Calculations on the Ca(Y) defect in Mg₂YPd₃ [P4/mmm] (1 in 4) with r2SCAN+D3(BJ)-ATM+SOC yield a near-Fermi-level density of states (DOS, window half-width ≈ 0.4 eV) of 0.383 states/eV per atom.